3C-SiC, Be-on-C substitution (Be_C), neutral defect with 2 unpaired electrons, concentration 1 × 10²⁰ cm⁻³ by r²SCAN + T-matrix and Boltzmann transport (remark: this method missed its lab check; leaves out scattering by the defect's spin or reorientation; may not be converged in the phonon mesh) => thermal conductivity (lattice part, 200 K) 231 W/(m·K), thermal conductivity (lattice part, 400 K) 143 W/(m·K), thermal conductivity (lattice part, 600 K) 107 W/(m·K)